Simulation summary

formula, case, functional, closest H(ads)–Rh(surf) contact [Å]
atomic hydrogen adsorbed on rhodium (111) with fluorine preadsorbed at 9.9 atoms/nm², 1.01 nm² cell, rev-vdW-DF2, 1.83